{"formula": "KNaB10C2", "sg": "I4mm", "case": "gap: G0W0, wavelength: 1550, thickness: 500", "xc": "G0W0 from r2SCAN", "calculated Eg (G0W0, target gap for shifting the spectrum) [eV]": 2.24}
{"formula": "As8O11", "sg": "P-1, #2", "xc": "G0W0 from r2SCAN", "calculated Eg (G0W0, target gap for shifting the spectrum) [eV]": 4.52, "calculated G₀W₀ quasiparticle band gap [eV]": 4.52}
{"formula": "BaSn4Ta4O15", "sg": "Cm, #8", "case": "gap: G0W0, wavelength: 285, thickness: 500", "xc": "G0W0 from r2SCAN", "calculated Eg (G0W0, target gap for shifting the spectrum) [eV]": 3.81, "calculated G₀W₀ quasiparticle band gap [eV]": 3.81}
{"formula": "Hg3SnF6", "sg": "P2_1/c, #14", "case": "gap: G0W0, wavelength: 589, thickness: 500", "xc": "G0W0 from r2SCAN", "calculated Eg (G0W0, target gap for shifting the spectrum) [eV]": 4.58}